r2SCAN run on MnFeSi (Pnma) finished: density = 6.28 g/cm³, energy above competing phases = -25 meV/atom, cohesive energy = 4.54 eV/atom, states at Fermi level = 0.29 per eV per atom
HSE06 run on calcium peroxide (Pnma) finished: calculated least direct gap = 5.26 eV
PBE run on Zr2SF (P6_3/mmc) finished: net moment = 0.0 μB per atom
r2SCAN+rVV10 run on cubic perovskite rubidium calcium bromide finished: volume = 36 Å³ per atom